crystal  space group  system  theory  2000 nm refractive index  Δn at 2000 nm
rhombohedral TlYTe$_2$  R$\bar{3}$m  gap: own, wavelength: 2000, thickness: 500  r²SCAN+rVV10 with independent particles and r²SCAN+rVV10's gap, at 2000 nm  3.09  0.086